First-principles data

Formula & Case & Theory & Remark & Result \\
\hline
TiN(111), with a full layer of O in the places of the next N, and H on one O in three & surface O atom (bonded to H and 3 Ti; level with the surface's top heavy atom; one of 4 alike) & r2SCAN ΔSCF on r2SCAN+rVV10 geometries & its lab check passed, but had no case like this; an idealized termination & O 1s XPS peak position on a Fermi-referenced binding-energy scale calibrated with one measured line 532.67 eV \\
amorphous Al2O3 film between (0001)-oriented ruthenium electrodes & mean line of the regular O atoms 3 to 5.5 Å from the metal in the amorphous Al2O3 in a stack & LAK ΔSCF on r2SCAN geometries & one small model of the interface; the stack has a lower, rebuilt form; the oxide's binding energies are probably too high & Fermi-level-referenced O 1s binding energy (calibrated with one measured line) 531.41 eV \\
clean Si(100)-p(2×2) with buckled dimers & O atom (in ClMoO2; bonded to Mo, and to Si of the surface) of the adsorbed product of the step MoO2Cl2 → MoO2Cl* + Cl*, adsorbed at a surface density of 0.85 × 10¹⁴ per cm² & PBEsol ΔSCF on r2SCAN+rVV10 geometries & its lab check passed, but had no case like this; the product may have lower forms; less sure, as electrons probably drifted into a level that the hole pulls down & O 1s BE (vs. E_vac of the adsorbate-free surface, one-point calibration to experiment) 535.92 eV \\
gaseous hexafluoroacetylacetone (enol) (Hhfac) & O atom (bonded to H and C; donating an H bond to O), molecule in isolation & PBEsol ΔSCF on r2SCAN+rVV10 geometries & - & O 1s binding energy (referenced to the vacuum level, calibrated to one measured line) 540.40 eV; ΔBE(O 1s) vs. gas-phase H2O (reference O bonded to 2 H) 0.50 eV \\